Q: What does PBEsol give for Sc<sub>4</sub>Y<sub>4</sub>As<sub>4</sub>Bi<sub>3</sub>Sb (space group R3m, No. 160)?
A: The elastic stiffness constant C<sub>44</sub> is 59.77 GPa, the maximum zone-centre vibrational frequency of the computational cell is 231.5 1/cm, the mixing energy relative to ScYAsSb and ScYAsBi in the R3m structure is 1.193 meV/atom, the Poisson's ratio ν<sub>H</sub> in the Hill approximation is 0.270, the longitudinal sound speed in the polycrystalline material is 4.384 km s⁻¹ and the v<sub>t</sub> (polycrystal) is 2.461 km s⁻¹.